DFT results

At the vdW-DF3-opt2 level, ordered LiCl0.5Br0.5 (No. 115) shows an average volume per atom of 22 A^3/atom. At the r²SCAN level, Ti2V3Ni (R-3m) shows an average volume per atom of 14 A^3/atom.